Calculated properties

According to r2SCAN+rVV10, the reaction [C4H9S]* + HfCpCl3 → Cl* + [C4H9S]Hf(C5H5)Cl2 (HfCpCl3 = trichloro(cyclopentadienyl)hafnium) at a full inhibitor layer of butanethiol (bound by BuSH + OH* → C4H9S* + H2O; 3.3 per nm²), less one molecule per cell, on amorphous HfO2 surface with an OH density of 6.7 nm⁻² (1.19 nm² cell) (remark: an unconfirmed saddle; one patch of a glass that a learned potential made) has a reacting Hf-S distance at the transition state (shorter of two) of 2.72 Å, a reacting Hf-S distance at the transition state (longer of two) of 3.26 Å, a reacting Cl-Hf distance at the transition state (shorter of two) of 2.70 Å and a reacting Cl-Hf distance at the transition state (longer of two) of 3.56 Å. At the r2SCAN+rVV10 level, the reaction Mo(CO)6 → Mo(CO)5* + CO* at a full inhibitor layer of acetic acid (bound by AcOH → C2H3O2* + ½ H2; 5.6 per nm²), less one molecule per cell, on bare TiN(100) (1.78 nm² cell) (remark: not checked against measurements) shows a reaction energy (from the separated reactants to the adsorbed products) of -0.49 eV. According to r2SCAN+rVV10, the reaction Hf(NMe2)4 → C8H23HfN4* + H* (by C-H scission; Hf(NMe2)4 = tetrakis(dimethylamido)hafnium) at a full inhibitor layer of phenylphosphonic acid (bound by PhPO3H2 → PC6H6O3* + ½ H2; 2.0 per nm²) on clean (110) surface of tungsten (1.48 nm² cell) (remark: not checked against measurements; an unconfirmed saddle; other bonds change too; the true top may be higher) has a transition-state energy (relative to the separated reactants) of -1.10 eV and a shift of the transition-state energy by the inhibitor (inhibited less uninhibited surface, each at its best site) of 2.52 eV. According to rev-vdW-DF2//r2SCAN+rVV10, the reaction [C6H5N]H* + Hf(NMe2)4 → [C6H5N]Hf(NMe2)3* + HNMe2 (Hf(NMe2)4 = tetrakis(dimethylamido)hafnium) at a full inhibitor layer of aniline (bound by aniline → C6H6N* + H*; 1.4 per nm²) on SiO2 (amorphous, dried, strained exposed Si, 1.4 free OH/nm²) (1.45 nm² cell) (remark: not checked against measurements; one patch of a glass that a learned potential made; the slab has a lower form) has a reaction energy (from the separated reactants to the adsorbed products) of -1.18 eV and a reaction energy (from the separated reactants to the separated products) of -0.49 eV. At the r2SCAN+rVV10 level, the reaction O-[C3H9Si]* + MoO2(acac)2 → O-MoO(acac)2(O[C3H9Si])* (MoO2(acac)2 = bis(acetylacetonato)dioxomolybdenum) at a full inhibitor layer of (dimethylamino)trimethylsilane (bound by SiMe3(NMe2) + H* → SiC3H9* + C2H7N; 2.7 per nm²), less one molecule per cell, on amorphous Al2O3 surface with an OH density of 7.2 nm⁻² (1.11 nm² cell) (remark: an unconfirmed saddle; one patch of a glass that a learned potential made; the slab has a lower form) shows a reacting Si-O distance at the transition state (shorter of two) of 1.83 Å, a reacting Si-O distance at the transition state (longer of two) of 2.06 Å and a reacting Mo-O distance at the transition state of 2.09 Å. At the r2SCAN+rVV10 level, the reaction Ru(tmm)(CO)3 → Ru(tmm)(CO)2* + CO* (Ru(tmm)(CO)3 = tricarbonyl(trimethylenemethane)ruthenium) at a full inhibitor layer of acetone (bound by acetone → C3H5O* + ½ H2; 4.4 per nm²) on clean (0001) surface of ruthenium (1.57 nm² cell) (remark: the inhibitors move aside, over an unknown barrier) shows a Bader charge of the reacting C atom at the transition state of 0.54 e. At the transition-state theory on ωB97M-V//r2SCAN+rVV10 level, the reaction N-H* + Cu(dmap)2 → N-Cu(dmap)* + Hdmap (Cu(dmap)2 = bis(1-dimethylamino-2-propoxo)copper) on a-Si3N4 surface bearing 4.3 NH2 groups and 4.3 NH groups per nm² (2.33 nm² cell, gas at 10 Pa) (remark: not checked against measurements; its edge-sharing tetrahedra may be unusually reactive; one patch of a glass that a learned potential made; the slab has a lower form) shows a Arrhenius activation energy of desorption of the gaseous product (250 °C) of 0.98 eV and a log10 of the rate constant of desorption of the gaseous product in s⁻¹ (250 °C) of 10.4. According to optB88-vdW//r2SCAN+rVV10, the reaction Si-H* + RuO4 → Si-(RuO4·H)* on Si(110):H with one Si–H bond per top-layer atom (1.25 nm² cell) (remark: r2SCAN+rVV10 missed its lab check on barriers; a lower path may exist) has a transition-state energy (relative to the separated reactants) of -0.28 eV. According to transition-state theory on r2SCAN+rVV10, the reaction MoF6 → MoF4* + F* + F* at a full inhibitor layer of acetylacetone (enol) (bound by Hacac → C5H7O2* + ½ H2; 3.3 per nm²) on clean (110) surface of molybdenum (1.54 nm² cell, gas at 10 Pa) (remark: not checked against measurements; each molecule is taken to wait as the bound ion; the adsorbed precursor is ionized, so this holds only at about one per cell; the inhibitors move aside, over an unknown barrier; with estimated vibrations) has a Arrhenius activation energy of the reaction from the adsorbed state (400 °C) of 0.23 eV, a log10 of the prefactor of the reaction from the adsorbed state in s⁻¹ (400 °C) of 12.3, a log10 of the rate constant of the reaction from the adsorbed state in s⁻¹ (400 °C) of 10.6 and a log10 of the forward rate per site in s⁻¹, ignoring the reverse reaction (400 °C) of 4.1. According to transition-state theory on optB88-vdW//r2SCAN+rVV10, the reaction [C2H3O2]* + HfCpCl3 → Cl* + [C2H3O2]Hf(C5H5)Cl2* (HfCpCl3 = trichloro(cyclopentadienyl)hafnium) at a full inhibitor layer of acetic acid (bound by AcOH → C2H3O2* + ½ H2; 6.7 per nm²) on clean (111) surface of copper (1.48 nm² cell, gas at 10 Pa) (remark: not checked against measurements; with estimated vibrations) has a Arrhenius activation energy of the reaction from the adsorbed state (250 °C) of 1.01 eV, a log10 of the rate constant of the reaction from the adsorbed state in s⁻¹ (250 °C) of 3.0, a log10 of the reverse rate constant in s⁻¹ (250 °C) of -0.6 and a log10 of the forward rate per site in s⁻¹, ignoring the reverse reaction (250 °C) of -6.5. According to transition-state theory on ωB97M-V//r2SCAN+rVV10, bis(ethylcyclopentadienyl)ruthenium adsorbed on a full inhibitor layer of (dimethylamino)trimethylsilane (bound by SiMe3(NMe2) + H* → SiC3H9* + C2H7N; 2.5 per nm²) on NH2/OH/NH-terminated amorphous Si2N2O (1.7, 3.4 and 3.4 groups/nm², respectively) (1.18 nm² cell, gas at 10 Pa) (remark: not checked against measurements; one patch of a glass that a learned potential made; the slab has a lower form; with estimated vibrations) has a log10 of the equilibrium fractional coverage by the intact molecule, ignoring reactions (250 °C) of -7.6. At the r2SCAN+rVV10 level, the reaction Hf(NMe2)4 → C8H23HfN4* + H* (by C-H scission, on the surface's metal atoms; Hf(NMe2)4 = tetrakis(dimethylamido)hafnium) at a full inhibitor layer of bis(dimethylamino)dimethylsilane (bound by SiMe2(NMe2)2 → SiC4H12N* + C2H6N*; 1.3 per nm²), less one molecule per cell, on clean distorted cubic-phase TaN(100) (1.54 nm² cell) (remark: the ideal slab's distortion is peculiar to this cell) shows a reacting C-H distance at the transition state of 1.40 Å, a reacting H-Ta distance at the transition state of 4.23 Å and a reacting C-Ta distance at the transition state of 3.45 Å.